{"formula": "diamond cubic Si", "sg": "Fd-3m", "case": "Au on Si's site next to S on Si's site, charge 0, spin 1/2, about Cs symmetry, nucleus: S with 3 Si at 2.31 Å and 1 Au at 2.77 Å, part of the defect, 2.77 Å from the atom with the most spin", "xc": "PBEsol on HSE06 geometries", "remark": "the isotropic part lacks core polarization", "³³S Fermi contact hyperfine coupling [MHz]": 2.50, "b(³³S) [A∥ = a + 2b] [MHz]": 0.74}